First-principles data

Q: What does rev-vdW-DF2 give for Sn_Ge in Zr3Nb2Ge3 (P63/mcm, #193) (1 in every 12 substituted) (remark: doubtful: it includes the strain energy of another functional's geometry)?
A: The substitution energy is 1.2 eV.

Task: estimate the r2SCAN meta-GGA result for Cl substituting for F in CrNiF6 (R-3) (1 in 24).
Answer: substitution energy 2.7 eV

Task: estimate the r2SCAN+SOC result for Sn_Ge (site 1 of 2) in Si4CGe3 (P-4m2, #115) (1 in every 12 substituted) (remark: doubtful: it includes the strain energy of another functional's geometry).
Answer: substitution energy 1.1 eV

Task: estimate the r2SCAN meta-GGA result for Si_Al in NaAlI4 (I-4, #82) (1 in every 8 substituted).
Answer: substitution energy 3.0 eV

Q: What does MACE-MPA-0 (machine-learned potential) give for Br substituting for S (site 2 of 4) in Nb2MoVS8 (P-6m2) (1 in 24) (remark: doubtful: it includes the strain energy of another functional's geometry)?
A: The substitution energy is 1.0 eV.

Q: What does GGA-PBEsol give for Pt substituting for Lu in fergusonite LuNbO4 (C2/c) (1 in 4)?
A: The substitution energy is 10.8 eV.

Q: What does r2SCAN+rVV10 give for As_S (5-fold site) in LaAuS2 (Pbcm, #57) (1 in every 16 substituted) (remark: doubtful: it includes the strain energy of another functional's geometry)?
A: The substitution energy is 2.7 eV.

Q: What does SevenNet-0 (machine-learned potential) give for F_C in CuBC4N4 (P-43m, #215) (1 in every 16 substituted)?
A: The substitution energy is 2.1 eV.

Task: estimate the GGA-PBEsol result for Ta_Pt (site 3 of 3) in tetragonal Pt3Al (P4/mbm, #127) (1 in every 24 substituted) (remark: doubtful: a label or description may not fit the structure that was computed).
Answer: substitution energy -0.9 eV

Task: estimate the GGA-PBEsol result for Sb_Sn (next to 4 Ag, 2 Cu and 8 Ni) in Ni8AgCu3Sn4 (P4/mmm, #123) (1 in every 8 substituted).
Answer: substitution energy 0.2 eV

Q: What does HSE06 hybrid DFT give for Sb_Sn (4-fold site) in Ru3Sn7 (Im-3m, #229) (1 in every 28 substituted) (remark: doubtful: it includes the strain energy of another functional's geometry)?
A: The substitution energy is -0.3 eV.

Task: estimate the MS2 result for Ca_Y (site 1 of 2) in LaY2Sc3O9 (P1, #1) (1 in every 4 substituted) (remark: doubtful: it includes the strain energy of another functional's geometry).
Answer: substitution energy 3.6 eV

Task: estimate the DFT-LDA result for Al substituting for Mo in alpha-MoB2 (P6/mmm) (1 in 8) (remark: doubtful: it includes the strain energy of another functional's geometry).
Answer: substitution energy 0.8 eV

Task: estimate the r2SCAN+D3(BJ)-ATM result for Zr substituting for Ca in Ca4AlSn3 (C2/c) (1 in 16).
Answer: substitution energy 1.5 eV

Q: What does r2SCAN meta-GGA give for Cu_Au in Sc5Co2Au (Fmmm, #69) (1 in every 4 substituted)?
A: The substitution energy is 1.7 eV.

Q: What does SG4 give for P substituting for Se in Cu5Se2O (P21/m) (1 in 8) (remark: doubtful: it includes the strain energy of another functional's geometry)?
A: The substitution energy is 0.4 eV.